Relaxed structures from a DFT study of an O vacancy near the interface of SiO2 on Si(110)

They can include metastable forms and reference structures, such as a clean host or a free molecule. Learned potentials proposed many of the starting structures, and made any amorphous part.

A periodic cell (H6O72Si152, charge +1, net moment 1 μB), relaxed in r2SCAN:
230
Lattice="10.8886 0 0 0 11.5491 0 -0.1241 0.8352 31.0585" pbc="T T T"
Si 1.517 4.113 0.511
Si 1.498 0.322 0.593
Si 7.929 2.169 0.611
Si 7.968 6.096 0.592
Si 2.875 6.055 0.663
Si 1.442 7.907 0.656
Si 2.731 9.876 0.693
Si 6.627 0.223 0.829
Si 2.901 2.212 0.752
Si 6.678 4.15 0.828
Si 6.684 8.044 0.836
Si 8.066 9.935 0.788
Si 9.507 2.211 2.421
Si 0.035 4.126 2.422
Si 9.518 6.053 2.427
Si 0.021 0.303 2.484
Si 0.003 7.963 2.541
Si 9.544 9.918 2.604
Si 4.075 6.051 2.689
Si 3.997 9.892 2.685
Si 5.348 0.258 2.761
Si 4.05 2.221 2.778
Si 5.412 4.126 2.77
Si 5.393 7.997 2.769
Si 8.196 2.2 4.442
Si 8.199 6.048 4.447
Si 1.301 0.291 4.5
Si 1.291 4.139 4.467
Si 1.302 7.973 4.526
Si 8.191 9.904 4.549
Si 6.821 0.281 4.574
Si 2.646 2.212 4.617
Si 6.84 4.132 4.594
Si 2.667 6.047 4.556
Si 6.833 7.98 4.602
Si 2.648 9.898 4.581
Si 9.508 2.206 6.416
Si -0.025 4.13 6.427
Si 9.502 6.06 6.427
Si -0.019 0.275 6.458
Si 5.437 0.279 6.484
Si 4.064 2.213 6.497
Si 5.446 4.125 6.494
Si 4.065 6.053 6.468
Si -0.02 7.97 6.475
Si 5.439 7.972 6.507
Si 4.063 9.907 6.479
Si 9.513 9.905 6.491
Si 1.353 0.281 8.388
Si 6.784 0.282 8.411
Si 2.715 2.203 8.419
Si 8.155 2.199 8.36
Si 1.345 4.135 8.366
Si 6.787 4.131 8.421
Si 2.722 6.049 8.402
Si 8.149 6.052 8.37
Si 1.354 7.979 8.401
Si 6.779 7.981 8.449
Si 2.723 9.897 8.422
Si 8.149 9.896 8.413
Si 4.066 2.206 10.347
Si 9.519 2.204 10.287
Si -0.009 4.131 10.3
Si 4.072 6.058 10.342
Si 9.511 6.063 10.299
Si 0.001 7.973 10.336
Si 9.518 9.9 10.33
Si -0.004 11.817 10.323
Si 5.436 11.823 10.342
Si 5.437 4.124 10.35
Si 5.441 7.974 10.399
Si 4.069 9.903 10.369
Si 8.168 2.198 12.22
Si 1.347 4.144 12.235
Si 8.164 6.058 12.237
Si 2.695 2.197 12.26
Si 6.803 4.133 12.267
Si 2.723 6.057 12.268
Si 1.348 7.981 12.284
Si 6.797 7.99 12.349
Si 2.721 9.893 12.31
Si 8.177 9.893 12.266
Si 1.344 11.815 12.265
Si 6.805 11.819 12.254
Si 9.551 2.204 14.121
Si 4.084 2.189 14.154
Si 0.008 4.139 14.172
Si 5.429 4.115 14.186
Si 4.104 6.08 14.188
Si 9.512 6.07 14.163
Si 0.006 7.974 14.229
Si 9.511 9.887 14.208
Si -0.003 11.809 14.202
Si 5.431 11.817 14.166
Si 5.45 7.992 14.323
Si 4.055 9.899 14.275
Si 8.221 2.196 16.034
Si 1.503 4.139 16.008
Si 8.081 6.05 16.033
Si 2.785 2.172 16.096
Si 6.79 4.095 16.099
Si 2.787 6.095 16.12
Si 8.087 9.896 16.092
Si 1.355 11.845 16.138
Si 6.795 11.854 16.067
Si 1.328 7.97 16.201
Si 2.707 9.894 16.244
Si 6.721 7.983 16.361
Si 9.509 5.923 17.848
Si 9.648 2.313 17.924
Si 0.183 4.18 17.888
Si 4.122 2.181 18.04
Si 10.689 7.949 18.031
Si 9.445 9.961 17.975
Si 5.476 11.805 18.012
Si 5.458 4.111 18.066
Si 4.093 6.035 18.105
Si -0.026 11.816 18.059
Si 4.035 9.96 18.247
Si 5.393 7.96 18.485
O 8.576 2.736 19.103
H 3.211 2.17 19.224
O 8.58 5.497 19.156
O 0.983 4.318 19.334
O 6.503 11.772 19.296
O 6.373 4.112 19.445
O 3.068 5.938 19.38
O 8.56 10.081 19.365
O 0.868 11.61 19.422
O 3.153 10.327 19.599
Si 7.965 4.101 19.727
Si 7.44 10.853 20.235
Si 1.867 5.321 20.259
Si 0.269 7.927 20.321
Si 1.77 10.666 20.388
O 0.986 6.553 20.82
O 1.081 9.256 20.762
Si 6.011 8.171 20.925
H 9.827 7.987 20.95
O 6.583 9.695 20.976
O 8.339 4.024 21.267
O 8.092 11.856 21.315
O 2.451 4.502 21.502
O 4.564 8.184 21.695
O 1.924 11.458 21.77
O 6.943 7.207 21.902
O 3.082 2.089 22.384
O 4.922 3.979 22.356
Si 3.332 3.677 22.545
Si 8.726 4.582 22.713
O 9.137 6.155 22.688
Si 7.681 0.83 22.791
O 6.583 2.007 22.765
Si 2.063 0.979 22.968
Si 8.039 7.265 23.142
O 9.968 3.745 23.285
Si 4.41 8.313 23.311
O 8.363 8.856 23.319
O 0.688 1.693 23.436
Si 6.065 3.409 23.369
O 9.002 1.298 23.568
O 7.348 4.379 23.562
O 6.983 11.156 23.551
O 3.189 9.278 23.706
O 4.086 6.85 23.949
O 5.797 8.885 23.935
Si 10.195 2.297 23.981
O 2.917 4.036 24.075
Si 7.195 9.681 24.125
O 2.662 11.768 24.268
H 0.363 9.168 24.534
O 0.767 10.037 24.575
O 7.82 6.851 24.733
Si 2.365 10.239 24.722
O 5.339 3.268 24.821
Si 3.897 3.796 25.352
Si 3.601 6.697 25.495
O 10.117 2.526 25.589
O 1.997 6.965 25.601
O 7.569 9.852 25.691
O 10.273 7.155 25.872
Si 8.782 6.484 25.995
O 9.042 4.886 26.081
O 4.004 5.243 26.081
H 6.747 12.223 26.219
O 3.272 2.685 26.327
O 4.378 7.841 26.322
O 2.837 9.985 26.256
Si 9.441 3.454 26.727
Si 0.792 7.028 26.676
Si 6.781 10.849 26.718
O 5.291 10.292 26.9
Si 4.069 9.269 27.018
O 8.105 2.808 27.392
O 8.093 7.037 27.353
O 1.358 1.3 27.571
O 0.878 5.742 27.626
Si 2.633 2.273 27.737
O 1.003 8.283 27.663
O 10.439 3.606 28
O 7.475 10.811 28.181
O 9.85 12.004 28.329
O 2.149 3.615 28.513
O 9.683 9.397 28.5
O 3.715 1.474 28.646
Si 0.776 4.469 28.589
O 3.86 8.903 28.589
O 7.368 4.963 28.7
Si 7.407 6.563 28.731
Si 0.525 12.105 28.734
O 5.912 2.845 28.847
Si 7.434 3.364 28.755
O 5.9 7.151 28.838
Si 0.361 9.161 28.835
O 1.107 10.6 28.909
Si 8.918 10.779 28.855
Si 4.753 8.005 29.6
Si 4.796 2.057 29.691
O 8.288 7.005 30.041
O 8.288 2.919 30.078
O 0.549 4.896 30.139
O 0.649 1.312 30.17
O 0.49 8.493 30.304
O 3.756 7.009 30.41
O 8.821 10.885 30.464
O 5.524 0.895 30.551
O 5.502 9 30.633
H 3.552 10.715 30.613
O 4.013 3.044 30.711
H 5.58 5.033 30.767

A periodic cell (H6O72Si152), relaxed in HSE06:
230
Lattice="10.8886 0 0 0 11.5491 0 -0.1241 0.8352 31.0585" pbc="T T T"
Si 1.521 4.105 0.538
Si 1.507 0.315 0.639
Si 7.964 6.096 0.62
Si 7.93 2.173 0.652
Si 2.873 6.052 0.688
Si 1.446 7.903 0.688
Si 2.733 9.871 0.739
Si 2.901 2.209 0.789
Si 8.052 9.936 0.813
Si 6.625 0.228 0.861
Si 6.68 4.148 0.863
Si 6.68 8.038 0.86
Si 0.032 4.127 2.444
Si 9.518 6.049 2.449
Si 0.016 0.303 2.513
Si 9.511 2.208 2.454
Si -0.002 7.964 2.562
Si 9.543 9.913 2.62
Si 4.077 6.045 2.711
Si 4.003 9.888 2.722
Si 5.347 0.26 2.791
Si 4.058 2.219 2.807
Si 5.413 4.13 2.801
Si 5.389 7.995 2.791
Si 1.303 0.287 4.523
Si 8.195 2.203 4.469
Si 1.292 4.136 4.486
Si 8.198 6.049 4.467
Si 1.304 7.97 4.543
Si 6.828 0.278 4.594
Si 2.642 2.216 4.634
Si 6.846 4.128 4.616
Si 2.662 6.051 4.572
Si 6.837 7.975 4.616
Si 2.644 9.901 4.604
Si 8.19 9.905 4.564
Si 9.513 2.202 6.434
Si 10.861 4.134 6.441
Si 9.506 6.057 6.44
Si -0.022 0.279 6.472
Si 5.435 0.282 6.495
Si 4.067 2.21 6.507
Si 5.443 4.129 6.506
Si 4.069 6.05 6.476
Si -0.022 7.974 6.486
Si 5.438 7.975 6.516
Si 4.068 9.903 6.491
Si 9.517 9.902 6.5
Si 1.36 0.277 8.393
Si 6.787 0.28 8.416
Si 2.714 2.207 8.422
Si 8.15 2.204 8.367
Si 1.352 4.132 8.37
Si 6.79 4.129 8.426
Si 2.722 6.053 8.407
Si 8.145 6.058 8.375
Si 1.361 7.976 8.402
Si 2.724 9.901 8.428
Si 8.145 9.901 8.414
Si 6.782 7.978 8.452
Si 5.434 0.279 10.34
Si 4.07 2.204 10.344
Si 9.524 2.202 10.285
Si -0.011 4.136 10.296
Si 5.435 4.129 10.348
Si 4.078 6.056 10.34
Si 9.516 6.061 10.293
Si 0.001 7.977 10.33
Si 9.524 9.897 10.323
Si -0.006 11.822 10.317
Si 5.44 7.979 10.397
Si 4.077 9.9 10.366
Si 2.691 2.202 12.247
Si 8.168 2.202 12.21
Si 1.35 4.143 12.226
Si 8.166 6.062 12.227
Si 6.813 11.816 12.244
Si 6.81 4.132 12.256
Si 2.722 6.062 12.26
Si 1.353 7.98 12.271
Si 6.804 7.988 12.34
Si 2.721 9.897 12.299
Si 8.178 9.896 12.254
Si 1.349 11.812 12.253
Si 4.089 2.187 14.13
Si 9.559 2.201 14.105
Si 9.518 6.07 14.146
Si 5.432 11.821 14.147
Si 0.008 4.143 14.158
Si 5.428 4.118 14.164
Si 4.109 6.08 14.172
Si 0.008 7.978 14.211
Si 9.516 9.884 14.19
Si -0.002 11.81 14.183
Si 5.451 7.996 14.308
Si 4.061 9.897 14.257
Si 8.224 2.197 16.012
Si 1.514 4.137 15.984
Si 8.082 6.055 16.011
Si 6.799 11.852 16.045
Si 2.791 2.172 16.067
Si 6.802 4.094 16.064
Si 2.79 6.099 16.103
Si 8.086 9.898 16.07
Si 1.364 11.844 16.112
Si 1.331 7.969 16.178
Si 2.708 9.893 16.221
Si 6.721 7.982 16.344
Si 9.514 5.918 17.816
Si 9.659 2.315 17.891
Si 0.192 4.183 17.857
Si 9.446 9.966 17.947
Si 4.136 2.181 18.003
Si 5.475 4.107 18.02
Si 10.683 7.951 18
Si -0.02 11.819 18.025
Si 5.478 11.801 17.986
Si 4.104 6.022 18.079
Si 4.03 9.963 18.224
Si 5.384 7.96 18.467
O 8.607 2.734 19.088
O 8.595 5.489 19.129
H 3.234 2.183 19.192
O 0.987 4.319 19.307
O 8.571 10.101 19.342
O 6.491 11.757 19.28
O 6.391 4.099 19.399
O 3.103 5.89 19.369
O 0.865 11.617 19.396
O 3.15 10.343 19.576
Si 7.978 4.095 19.692
Si 1.877 5.31 20.23
Si 7.438 10.848 20.211
Si 0.28 7.922 20.279
Si 1.762 10.671 20.356
O 1.082 9.257 20.717
O 1.017 6.56 20.776
H 9.851 7.967 20.936
Si 6.016 8.16 20.909
O 6.6 9.677 20.95
O 8.325 4.024 21.239
O 8.072 11.849 21.305
O 2.428 4.496 21.495
O 4.581 8.182 21.698
O 1.889 11.448 21.752
O 6.947 7.204 21.898
O 4.891 3.94 22.34
O 3.028 2.079 22.366
Si 3.3 3.659 22.53
Si 8.697 4.566 22.69
O 9.121 6.133 22.686
Si 7.66 0.807 22.782
O 6.565 1.984 22.769
Si 2.022 0.963 22.952
Si 8.034 7.249 23.144
O 9.922 3.714 23.276
Si 4.422 8.308 23.31
O 8.368 8.837 23.323
O 0.648 1.668 23.437
Si 6.039 3.388 23.352
O 7.312 4.371 23.526
O 6.964 11.127 23.532
O 8.973 1.268 23.576
O 3.221 9.295 23.701
O 4.059 6.856 23.948
O 5.812 8.849 23.945
Si 10.158 2.276 23.983
O 2.901 4.017 24.064
Si 7.201 9.663 24.121
O 2.637 11.765 24.251
H 0.412 9.122 24.526
O 0.792 9.997 24.584
O 7.831 6.836 24.737
Si 2.384 10.236 24.72
O 5.321 3.258 24.807
Si 3.881 3.785 25.339
Si 3.583 6.693 25.494
O 10.083 2.518 25.588
O 1.983 6.958 25.621
O 7.585 9.857 25.677
O 10.267 7.133 25.903
Si 8.773 6.471 26.014
O 9.024 4.873 26.094
O 3.99 5.233 26.057
O 2.874 9.991 26.248
H 6.73 12.212 26.206
O 3.263 2.681 26.324
O 4.367 7.825 26.325
Si 9.435 3.449 26.742
Si 0.786 7.029 26.705
Si 6.797 10.842 26.712
O 5.322 10.256 26.908
Si 4.087 9.255 27.024
O 8.116 2.804 27.435
O 8.079 7.024 27.367
O 1.376 1.297 27.608
Si 2.647 2.278 27.747
O 0.886 5.76 27.669
O 0.994 8.294 27.673
O 10.459 3.616 27.988
O 7.509 10.826 28.16
O 9.875 12.004 28.369
O 2.161 3.625 28.504
O 9.695 9.405 28.534
O 3.743 1.497 28.646
Si 0.788 4.47 28.606
O 3.878 8.891 28.591
O 7.379 4.96 28.721
Si 7.447 3.366 28.799
Si 7.405 6.557 28.757
Si 0.549 12.101 28.773
O 5.926 2.856 28.89
O 5.896 7.136 28.858
Si 0.371 9.165 28.862
O 1.125 10.596 28.927
Si 8.929 10.786 28.878
Si 4.755 7.996 29.621
Si 4.8 2.069 29.721
O 8.297 2.93 30.119
O 8.28 6.999 30.064
O 0.676 1.298 30.205
O 0.564 4.872 30.158
O 0.509 8.498 30.324
O 3.749 7.014 30.429
O 8.788 10.885 30.476
O 5.521 0.909 30.581
O 5.508 8.988 30.646
O 3.995 3.043 30.728
H 3.551 10.707 30.656
H 5.585 5.028 30.801

A periodic cell (H12O145Si304), relaxed in HSE06:
461
Lattice="10.8886 11.5491 0 -10.8886 11.5491 0 -0.1241 0.8352 31.0585" pbc="T T T"
Si 1.527 4.097 0.542
Si 1.521 15.65 0.538
Si -9.382 11.861 0.636
Si 1.509 11.864 0.642
Si -2.957 13.721 0.645
Si -2.928 17.642 0.61
Si -2.927 6.088 0.659
Si 2.868 6.052 0.683
Si 1.44 7.902 0.695
Si -8.157 9.868 0.732
Si 2.73 9.868 0.738
Si 7.928 13.716 0.657
Si 2.873 17.595 0.692
Si 1.447 19.447 0.682
Si -2.826 9.932 0.826
Si 8.047 9.935 0.802
Si -7.981 13.749 0.789
Si 2.904 13.756 0.788
Si -4.202 8.038 0.879
Si 6.677 8.037 0.85
Si -4.256 11.771 0.857
Si 6.617 11.773 0.856
Si -4.21 15.694 0.855
Si 6.677 15.69 0.876
Si 0.034 4.121 2.445
Si -1.38 13.755 2.448
Si 0.027 15.675 2.438
Si -1.375 17.596 2.44
Si 0.012 0.298 2.507
Si -1.379 2.204 2.454
Si -1.365 6.044 2.467
Si 0.015 11.85 2.512
Si -0.002 7.961 2.57
Si -1.342 9.911 2.632
Si -0.006 19.51 2.552
Si -1.35 21.459 2.61
Si 4.074 6.041 2.705
Si -6.889 9.885 2.716
Si 4 9.883 2.72
Si 4.074 17.59 2.713
Si -5.505 7.994 2.795
Si 5.387 7.992 2.782
Si -5.54 11.803 2.784
Si 5.343 11.804 2.787
Si -6.827 13.761 2.805
Si 4.055 13.762 2.806
Si -5.479 15.676 2.793
Si 5.405 15.673 2.806
Si 1.293 4.13 4.484
Si -2.694 6.045 4.472
Si 1.305 7.965 4.546
Si -9.591 11.832 4.516
Si 1.3 11.832 4.52
Si -2.699 13.749 4.46
Si 8.191 13.749 4.466
Si 1.286 15.681 4.478
Si -2.696 17.596 4.457
Si 1.298 19.516 4.534
Si 2.661 6.046 4.567
Si -4.054 7.972 4.612
Si 6.833 7.972 4.608
Si -8.251 9.898 4.595
Si -2.701 9.902 4.567
Si 2.641 9.898 4.601
Si 8.186 9.901 4.555
Si -4.063 11.822 4.589
Si 6.825 11.823 4.588
Si -8.249 13.758 4.628
Si 2.635 13.761 4.629
Si -4.046 15.675 4.608
Si 6.843 15.674 4.615
Si 2.654 17.596 4.566
Si -1.381 2.199 6.43
Si -0.031 4.129 6.436
Si -1.384 6.052 6.438
Si -1.383 13.746 6.424
Si -0.037 15.678 6.429
Si -1.389 17.602 6.429
Si -0.029 0.276 6.463
Si 4.066 6.045 6.47
Si -5.459 7.971 6.5
Si -0.026 7.969 6.484
Si 5.433 7.972 6.507
Si -6.828 9.899 6.479
Si -1.374 9.898 6.498
Si 4.064 9.9 6.486
Si -5.46 11.827 6.487
Si -0.027 11.825 6.465
Si 5.43 11.829 6.487
Si -6.825 13.754 6.5
Si 4.062 13.755 6.498
Si -5.451 15.674 6.498
Si 5.436 15.675 6.499
Si 4.062 17.595 6.464
Si -0.031 19.519 6.474
Si -1.379 21.447 6.491
Si 1.348 4.128 8.363
Si 2.716 6.049 8.399
Si -2.75 6.052 8.365
Si -4.112 7.974 8.426
Si 1.357 7.973 8.398
Si 6.776 7.975 8.443
Si -8.177 9.898 8.41
Si -2.75 9.897 8.405
Si 2.718 9.898 8.42
Si 8.137 9.898 8.403
Si -9.538 11.823 8.382
Si -4.109 11.823 8.408
Si 1.354 11.823 8.383
Si 6.781 11.826 8.408
Si -2.747 13.747 8.354
Si -8.181 13.751 8.413
Si 2.707 13.752 8.411
Si 8.143 13.75 8.361
Si -4.106 15.673 8.417
Si 1.342 15.676 8.355
Si 6.784 15.675 8.416
Si -2.753 17.602 8.363
Si 2.71 17.597 8.388
Si 1.351 19.521 8.388
Si -1.373 2.2 10.279
Si -0.016 4.131 10.287
Si -1.376 6.056 10.28
Si 4.071 6.053 10.332
Si -0.005 7.974 10.323
Si -6.825 9.896 10.343
Si -1.37 9.894 10.312
Si -10.906 11.82 10.305
Si -5.466 11.821 10.328
Si -0.013 11.818 10.305
Si 5.426 11.825 10.33
Si -6.826 13.747 10.334
Si -1.376 13.744 10.271
Si 4.062 13.75 10.331
Si -5.464 15.673 10.338
Si -0.025 15.678 10.276
Si 5.425 15.674 10.332
Si -1.383 17.606 10.28
Si 4.066 17.599 10.314
Si -0.012 19.523 10.313
Si -1.375 21.444 10.312
Si -5.462 7.974 10.354
Si 5.431 7.976 10.386
Si 4.07 9.898 10.357
Si 1.345 4.138 12.216
Si -2.73 6.056 12.207
Si -2.719 9.893 12.237
Si 8.166 9.895 12.241
Si -9.554 11.813 12.239
Si -4.09 11.808 12.233
Si 1.343 11.808 12.238
Si 6.803 11.814 12.234
Si -8.204 13.746 12.238
Si -2.739 13.742 12.191
Si 2.682 13.747 12.231
Si 8.158 13.749 12.205
Si -4.091 15.676 12.245
Si 1.333 15.683 12.203
Si 6.8 15.677 12.237
Si -2.738 17.607 12.211
Si 2.702 17.602 12.225
Si 2.715 6.058 12.252
Si -4.092 7.982 12.276
Si 1.348 7.976 12.263
Si 6.794 7.985 12.328
Si -8.186 9.898 12.27
Si 2.715 9.894 12.289
Si 1.34 19.525 12.251
Si -1.344 2.202 14.104
Si 0.005 4.137 14.146
Si -1.372 6.062 14.123
Si -5.464 11.82 14.143
Si 5.426 11.817 14.138
Si -6.808 13.734 14.124
Si -1.353 13.736 14.081
Si 4.078 13.73 14.115
Si -0.026 15.676 14.122
Si 5.417 15.661 14.14
Si -1.388 17.614 14.128
Si 4.09 17.617 14.125
Si 4.1 6.078 14.166
Si -5.466 7.993 14.204
Si 0.001 7.973 14.201
Si -6.844 9.901 14.217
Si -1.376 9.884 14.172
Si 4.054 9.894 14.248
Si -0.008 11.807 14.164
Si -5.47 15.666 14.157
Si -0.014 19.524 14.186
Si -1.387 21.434 14.177
Si -0.018 23.362 14.169
Si 5.444 7.993 14.299
Si 1.469 15.655 15.941
Si 1.506 4.133 15.979
Si -2.812 6.051 15.976
Si -2.81 9.899 16.043
Si 6.792 11.849 16.038
Si -4.096 11.85 16.046
Si -2.673 13.745 15.998
Si 2.776 13.714 16.05
Si 8.217 13.745 16.021
Si 6.795 15.639 16.037
Si -2.812 17.601 16.002
Si 2.724 17.615 16.02
Si 2.78 6.097 16.097
Si 8.079 9.897 16.063
Si 1.351 11.836 16.098
Si -9.548 11.852 16.098
Si -8.104 13.72 16.063
Si -4.094 15.64 16.057
Si 1.307 19.512 16.148
Si -4.183 7.982 16.189
Si 1.321 7.967 16.172
Si -8.214 9.897 16.167
Si 2.7 9.89 16.209
Si 6.714 7.98 16.336
Si 0.179 4.194 17.849
Si -1.385 5.934 17.792
Si 0.186 15.729 17.842
Si -1.377 17.467 17.806
Si -1.243 2.328 17.916
Si -1.469 9.961 17.94
Si -1.239 13.864 17.88
Si -1.45 21.518 17.944
Si -0.214 7.958 17.998
Si -5.423 11.794 17.99
Si -0.04 11.814 18.009
Si 5.467 11.795 17.976
Si -6.755 13.731 18.002
Si 4.127 13.725 17.985
Si 5.466 15.648 17.985
Si -5.418 15.657 18.018
Si 4.039 17.521 17.958
Si -0.211 19.502 17.987
Si -0.029 23.374 18.029
Si 4.098 6.021 18.071
Si -5.607 7.934 18.158
Si -6.895 9.976 18.151
Si 4.019 9.959 18.216
Si 5.376 7.958 18.459
O -2.294 5.506 19.108
O -2.301 14.278 19.07
O 8.62 14.309 19.134
O -2.297 17.035 19.119
H -7.66 13.732 19.188
H 3.229 13.735 19.176
O 0.974 4.339 19.3
O -2.34 10.105 19.337
O 8.559 10.1 19.337
O -4.462 11.69 19.321
O 6.482 11.761 19.271
O 1.006 15.865 19.279
O 3.105 17.455 19.306
O 3.103 5.888 19.365
O -10.017 11.615 19.392
O 0.847 11.613 19.379
O -4.503 15.655 19.399
O 6.383 15.662 19.36
O -7.751 10.3 19.536
O -4.81 7.667 19.593
O 3.134 10.34 19.564
Si -2.926 4.133 19.692
Si -2.914 15.643 19.684
Si 1.875 5.317 20.227
Si -3.448 10.842 20.244
Si 7.426 10.85 20.204
Si 1.903 16.862 20.193
Si 0.273 7.929 20.282
Si -9.119 10.657 20.342
Si 1.749 10.679 20.346
Si 0.288 19.462 20.265
O 1.064 9.27 20.722
O 1.072 20.803 20.716
O 1.024 6.572 20.776
O 1.039 18.104 20.753
H -1.043 7.959 20.944
Si 6.004 8.162 20.899
O 6.583 9.681 20.94
H -1.031 19.491 20.92
Si -4.77 8.179 21.12
O -4.204 9.691 21.089
O -2.546 15.57 21.228
O -2.616 4.13 21.251
O -2.803 11.888 21.291
O 8.06 11.85 21.3
O 2.427 4.499 21.49
O 2.478 16.052 21.452
O 4.568 8.179 21.688
O -8.96 11.43 21.74
O 1.889 11.477 21.73
O -6.245 8.227 21.798
O -3.953 18.757 21.887
O -3.898 7.2 22.09
O -5.995 15.484 22.334
O 4.925 15.509 22.346
O -7.866 13.63 22.357
O 3.062 13.642 22.361
Si -7.588 15.209 22.525
Si 3.331 15.225 22.514
Si -2.185 4.578 22.717
Si -2.183 16.127 22.676
O -1.772 17.698 22.666
O -1.708 6.132 22.806
Si -3.196 12.375 22.78
Si 7.655 12.351 22.782
O -4.315 13.532 22.775
O 6.585 13.55 22.777
Si -8.857 12.5 22.942
Si 2.042 12.531 22.938
Si -2.864 18.806 23.131
O -0.972 3.666 23.235
Si -2.784 7.251 23.285
Si 4.408 8.305 23.3
Si -4.843 14.94 23.345
O -0.945 15.3 23.272
O -2.537 20.395 23.308
O 0.645 1.634 23.421
Si -6.426 8.34 23.403
O 0.683 13.258 23.431
Si 6.057 14.95 23.371
O -2.455 8.84 23.453
O 6.932 11.129 23.518
O -3.569 15.925 23.509
O -3.552 4.368 23.578
O -3.848 11.144 23.563
O 8.974 12.773 23.587
O -1.879 12.855 23.55
O 3.202 9.287 23.688
O -7.649 9.302 23.775
O 4.054 6.853 23.943
O 5.797 8.849 23.936
Si -0.732 2.245 23.971
O -5.043 8.903 24.042
Si -0.701 13.86 23.972
O 2.916 15.593 24.043
O 4.104 18.422 24.003
O 2.908 4.016 24.062
Si 7.182 9.667 24.109
Si -3.637 9.697 24.197
O 2.65 11.765 24.229
O -8.239 11.776 24.254
H 0.384 9.156 24.575
O 0.786 10.023 24.583
H 0.418 20.695 24.578
O 0.801 21.571 24.62
Si 2.381 10.24 24.708
O -3.059 18.391 24.725
O -3.05 6.831 24.847
Si -8.497 10.26 24.764
O -5.556 14.813 24.802
O 5.319 14.812 24.815
Si -6.997 15.335 25.335
Si 3.874 15.34 25.333
Si 3.599 6.694 25.495
Si 3.58 18.243 25.529
O -0.803 2.509 25.576
O 2.002 6.958 25.643
O -0.788 14.089 25.579
O 1.976 18.502 25.62
O 7.574 9.863 25.663
O -3.269 9.921 25.752
O -0.596 7.137 25.936
O -0.628 18.691 25.901
Si -2.121 18.027 26.006
O -1.821 4.868 26.138
O 4.006 5.233 26.055
Si -2.076 6.462 26.09
O -1.868 16.431 26.09
O 3.975 16.776 26.08
O 2.878 9.988 26.233
H 6.732 12.222 26.195
O 4.388 7.831 26.314
O -8.009 10.032 26.296
H -4.207 12.244 26.279
O -7.612 14.23 26.321
O 3.241 14.228 26.3
O -6.552 7.829 26.379
Si 0.813 7.025 26.732
Si 6.796 10.852 26.702
Si -1.45 15.007 26.736
Si 0.779 18.582 26.703
Si -1.429 3.426 26.753
Si -4.101 10.874 26.779
O 5.319 10.272 26.906
Si 4.092 9.26 27.014
O -5.557 10.242 26.959
Si -6.812 9.267 27.07
O -2.752 7.025 27.442
O 8.133 14.348 27.446
O -2.767 14.355 27.425
O -2.821 18.579 27.357
O -9.497 12.84 27.604
O 1.374 12.847 27.605
O 0.901 5.747 27.685
O 1.012 8.29 27.701
Si -8.224 13.819 27.744
Si 2.643 13.831 27.733
O 0.876 17.319 27.674
O 0.995 19.852 27.663
O -0.394 3.578 27.991
O -0.431 15.171 27.985
O 7.515 10.833 28.146
O -3.391 10.861 28.228
O -1.013 12.014 28.384
O 9.883 12.006 28.36
O 2.187 3.616 28.51
O -1.192 9.417 28.53
O 2.161 15.181 28.489
O -1.192 20.957 28.532
Si 0.808 4.45 28.614
O -7.019 8.897 28.635
O 3.879 8.892 28.579
O -7.129 13.032 28.638
O 3.746 13.055 28.628
Si 0.787 16.022 28.604
O -3.511 4.955 28.739
O -3.508 16.508 28.711
Si -3.489 18.106 28.748
Si -3.472 6.551 28.801
Si -10.332 12.102 28.769
Si 0.552 12.107 28.777
Si -3.436 14.914 28.791
Si 7.454 14.909 28.805
O -4.979 7.142 28.877
Si 0.37 9.171 28.873
O 1.126 10.601 28.935
Si -1.952 10.796 28.904
Si 8.932 10.792 28.869
O -4.956 14.402 28.887
O 5.933 14.398 28.887
O -5 18.678 28.853
Si 0.372 20.715 28.86
O 1.127 22.145 28.933
Si -6.127 7.993 29.644
Si 4.75 7.995 29.613
Si -6.078 13.609 29.718
Si 4.798 13.618 29.713
O -2.602 6.985 30.109
O -2.586 14.481 30.112
O 8.302 14.474 30.127
O -2.614 18.549 30.054
O 0.57 4.85 30.162
O -10.207 12.851 30.2
O 0.687 12.858 30.206
O 0.567 16.417 30.157
O 0.492 8.507 30.337
O 0.511 20.04 30.317
O 3.739 7.019 30.421
O 3.762 18.549 30.443
O -2.061 10.875 30.506
O 8.783 10.895 30.467
O 5.506 8.986 30.637
O -5.356 12.448 30.576
O 5.512 12.456 30.576
O -5.373 8.986 30.666
H -7.337 10.711 30.652
H 3.547 10.703 30.655
O -6.889 14.577 30.726
O 3.991 14.592 30.718
H -5.306 16.571 30.793
H 5.59 16.579 30.806
